{"formula": "MoPI", "sg": "P63mc", "case": "S substituting for I, 1 in 8", "xc": "rev-vdW-DF2", "substitution energy [eV]": -1.6}
{"formula": "rhombohedral ordered In0.75Ga0.25Se0.5S0.5", "sg": "R3m, rhombohedral", "case": "Cl_Se defect (next to 3 In), 1 in 8", "xc": "PBE+D3(BJ)", "substitution energy [eV]": 0.3}
{"formula": "cubic perovskite CsCaCl3", "sg": "Pm-3m", "case": "Cd substituting for Ca, 1 in 7", "xc": "LDA", "substitution energy [eV]": 4.2}
{"formula": "cubic Laves phase SrPt2", "case": "Ga_Pt defect, 1 in 16", "xc": "PBE", "substitution energy [eV]": 0.0}
{"formula": "hexagonal ordered Si0.5Ge0.5", "sg": "P-6m2, hexagonal", "case": "Al_Si defect (next to 4 Si), 1 in 36", "xc": "MACE-MPA-0 (machine-learned potential)", "substitution energy [eV]": 0.5}
{"formula": "gamma-pentatantalum trisilicide", "case": "Mo_Ta defect (8-fold site), 1 in 20", "xc": "PBE", "remark": "doubtful: it includes the strain energy of another functional's geometry", "substitution energy [eV]": 0.0}
{"formula": "LiIO3", "sg": "P3", "case": "Sn substituting for I, 1 in 6", "xc": "PBEsol", "substitution energy [eV]": -0.4}
{"formula": "monoclinic La3Al11", "sg": "C2/m, monoclinic", "case": "Y_La defect (site 2 of 2), 1 in 6", "xc": "PBE", "remark": "doubtful: it includes the strain energy of another functional's geometry", "substitution energy [eV]": 0.2}
{"formula": "monoclinic ordered Sc0.5Al0.25In0.25N", "sg": "P2/m, monoclinic", "case": "Ti_Al defect, 1 in 4", "xc": "SevenNet-l3i5 (machine-learned potential)", "substitution energy [eV]": -1.4}
{"formula": "trigonal ordered In0.5Ga0.5Sb", "sg": "P3m1, trigonal", "case": "Cd_In defect, 1 in 9", "xc": "LDA", "substitution energy [eV]": 0.4}
{"formula": "trigonal Sn2SiGe3", "sg": "P3m1, trigonal", "case": "P_Ge defect (next to 1 Si and 3 Sn), 1 in 12", "xc": "LDA", "substitution energy [eV]": 0.2}
{"formula": "monoclinic SnGe2O6", "sg": "C2/c, monoclinic", "case": "Sb_Sn defect, 1 in 4", "xc": "PET-OMat-S+D3(BJ) (machine-learned potential)", "substitution energy [eV]": 1.6}
{"formula": "trigonal InGa2P2As", "sg": "P3m1, trigonal", "case": "N_P defect (next to 4 Ga), 1 in 8", "xc": "LAK", "remark": "doubtful: it includes the strain energy of another functional's geometry", "substitution energy [eV]": 1.9}
{"formula": "LiFe2ZnAs2", "sg": "P4mm", "case": "In substituting for Li, 1 in 4", "xc": "r2SCAN", "remark": "doubtful: it includes the strain energy of another functional's geometry", "substitution energy [eV]": 1.7}
{"formula": "trigonal In2GaP2Bi", "sg": "P3m1, trigonal", "case": "Ge_Bi defect, 1 in 4", "xc": "LDA", "remark": "doubtful: it includes the strain energy of another functional's geometry", "substitution energy [eV]": -0.3}
{"formula": "triclinic Bi2Sb4Te9", "sg": "P1, triclinic", "case": "Br_Te defect (site 3 of 9), 1 in 18", "xc": "LDA", "remark": "doubtful: it includes the strain energy of another functional's geometry", "substitution energy [eV]": -0.5}
{"formula": "orthorhombic TiNiSi2", "sg": "Pmmm, orthorhombic", "case": "Hf_Ti defect, 1 in 8", "xc": "r2SCAN", "remark": "doubtful: it includes the strain energy of another functional's geometry", "substitution energy [eV]": 0.4}
{"formula": "trigonal Zn3In2Te6", "sg": "P3m1, trigonal", "case": "Hg_In defect (4-fold site), 1 in 6", "xc": "PET-OMat-S (machine-learned potential)", "remark": "doubtful: it includes the strain energy of another functional's geometry", "substitution energy [eV]": 0.4}
{"formula": "tetragonal titanium(IV) sulfide", "sg": "I41/amd, tetragonal", "case": "Ga_Ti defect, 1 in 8", "xc": "PBE", "remark": "doubtful: it includes the strain energy of another functional's geometry", "substitution energy [eV]": 3.6}
{"formula": "cubic SrTiO3", "sg": "Pm-3m", "case": "Pb substituting for Sr, 1 in 7", "xc": "WC", "remark": "doubtful: it includes the strain energy of another functional's geometry", "substitution energy [eV]": 4.7}
{"formula": "GaB2AsSb2", "sg": "P3m1", "case": "Zn substituting for B (next to 3 As and 1 Sb), 1 in 8", "xc": "LDA", "remark": "doubtful: it includes the strain energy of another functional's geometry", "substitution energy [eV]": -1.8}
{"formula": "gamma-gallium(II) selenide", "sg": "R3m, rhombohedral", "case": "Cl_Se defect (site 1 of 2), under -1% of biaxial strain in the (0001) plane, 1 in 14", "xc": "PET-OMat-S+D3(BJ) (machine-learned potential)", "substitution energy [eV]": -0.2}
{"formula": "trigonal Pt3NiAl6", "sg": "P3m1, trigonal", "case": "Au_Pt defect (site 2 of 3), 1 in 9", "xc": "PBEsol", "substitution energy [eV]": 1.3}
{"formula": "rhombohedral WSiC2", "sg": "R3m, rhombohedral", "case": "vanadium-on-W substitution, 1 in 7", "xc": "AM05", "remark": "doubtful: it includes the strain energy of another functional's geometry", "substitution energy [eV]": -0.9}